hexagonal ZnO (10-10)/rhombohedral Al2O3 (01-12) interface by r2SCAN+rVV10 -> ideal work of separation (W_sep) 1.39 J m⁻², shortest distance across the interface 1.86 Å, dipole-induced potential shift at the interface 0.360 eV
C54 RuAl2 (001)/orthorhombic Ca2Ge (001) heterojunction by r2SCAN+rVV10 with HSE06 band edges -> ΔE_v (film relative to the substrate) 0.181 eV, ΔE_c (film relative to the substrate) 0.0804 eV
Sr3Al2Sn2 in Immm, partner: MgO(001) by r2SCAN+rVV10 -> W_adh with MgO(001) (DFT, r²SCAN+rVV10) 0.44 J m⁻², ratio of work of adhesion to work of cohesion for the interface with MgO(001) (DFT, r2SCAN+rVV10) 0.44, interfacial energy with MgO(001) (r2SCAN+rVV10) 1.33 J m⁻²
InAlAs2 (110)/Rh2Si interface by r²SCAN -> interface energy E_int 1.05 J m⁻²
tetragonal La2O2Te (103)/NaCl-type TbN (100) heterojunction by r2SCAN+rVV10 with HSE06 band edges (remark: 4f levels left out) -> ΔE_v (film relative to the substrate) -0.167 eV, ΔE_c (film relative to the substrate) 1.72 eV
Mo0.25W0.75S2 on PtSeTe by r2SCAN+rVV10 with HSE06 band edges (remark: this method failed a lab check: barrier for holes) -> ΔE_v (bottom layer relative to the top layer) 1.06 eV
cubic LaSe (100)/face-centered cubic Pd (100) interface by r2SCAN+rVV10 -> ideal work of separation (W_sep) 3.01 J m⁻², shortest distance across the interface 2.52 Å, Φ(film) − Φ(substrate) -2.98 eV
cubic AcH2 (110)/rhombohedral RbTbSe2 (10-14) interface, lattice match 2 by r2SCAN+rVV10 -> shortest distance across the interface 2.39 Å, dipole-induced potential shift at the interface -0.676 eV
Mg (0001)/NaF (001) (rock salt structure) interface by r2SCAN+rVV10 (remark: this method failed a lab check: a work of adhesion's change between two substrates) -> separation work 0.260 J m⁻², work of adhesion (capped at twice the metal surface energy) 0.255 J m⁻², wetting angle 128 degrees
SrCa2O3 in P-3m1 by r²SCAN -> formation energy from the elements -3.12 eV per atom
Pnma CaTiO3(010) on I-42d ZnSnP2(100) by r2SCAN+rVV10 -> ideal work of separation (W_sep) 0.608 J m⁻², shortest distance across the interface 1.59 Å, dipole-induced potential shift at the interface -0.617 eV
cubic Pd13Te3 (110)/tetragonal CdZnTe2 (100) [zincblende (110)] interface by r2SCAN+rVV10 -> shortest distance across the interface 2.43 Å, dipole-induced potential shift at the interface 0.601 eV
InOBr on Cu2WS4 by r2SCAN+rVV10 with HSE06 band edges (remark: this method failed a lab check: barrier for holes) -> ΔE_v (bottom layer relative to the top layer) 1.60 eV
Cmc21 SrBi2Ta2O9(110) on P63/mmc MoSe2(0001) by r2SCAN+rVV10 -> ideal work of separation (W_sep) 0.317 J m⁻², shortest distance across the interface 2.85 Å, dipole-induced potential shift at the interface 0.0915 eV
cubic PbS (110)/rhombohedral GeTe (11-20) interface by r2SCAN+rVV10 -> ideal work of separation (W_sep) 0.918 J m⁻², shortest distance across the interface 2.47 Å, dipole-induced potential shift at the interface -0.746 eV
Nb3Mo5 in Im-3m by r²SCAN -> V/N 16.4 Å3/atom
cubic ZrIr3 (110)/tetragonal Bi2O2Se (103) interface by r2SCAN+rVV10 with HSE06 band edges (remark: this method failed a lab check: a barrier's change between two metals on one substrate) -> n-SBH -0.222 eV, p-SBH 1.17 eV
monoclinic As2Te3 (100)/orthorhombic FeP2 (010) heterojunction by r2SCAN+rVV10 with HSE06 band edges -> ΔE_v (film relative to the substrate) 1.00 eV, ΔE_c (film relative to the substrate) 0.0507 eV
cubic SiGe (110)/hexagonal MoS2 (0001) heterojunction by r2SCAN+rVV10 with HSE06 band edges -> ΔE_v (film relative to the substrate) 0.420 eV, ΔE_c (film relative to the substrate) -0.0179 eV
Lu5Ga3 in P63/mcm, NSP calculation by r²SCAN -> crystal density 9.25 g/cm³, energy of cohesion 3.93 eV per atom, DOS at the Fermi level 0.797 per eV per atom
monolayer WSe2 stacked on monolayer PtTe2 by r2SCAN+rVV10 -> areal binding energy 15.7 meV/Å², interlayer spacing 3.65 Å, interface dipole (ID) 0.00946 eV
face-centered cubic Ag (110)/cubic Li2S (110) interface, lattice match 3 by r2SCAN+rVV10 (remark: this method failed a lab check: work of separation) -> ideal work of separation (W_sep) 0.956 J m⁻²
Fm-3m NaCl(100) on Pnma YScO3(001), fit 2 by r2SCAN+rVV10 -> ideal work of separation (W_sep) 0.591 J m⁻², shortest distance across the interface 2.30 Å, dipole-induced potential shift at the interface -1.26 eV
rhombohedral Bi2Te3 (0001)/β-BaO2H2 (001) interface by r2SCAN+rVV10 -> ideal work of separation (W_sep) 0.252 J m⁻², shortest distance across the interface 3.22 Å, dipole-induced potential shift at the interface 0.393 eV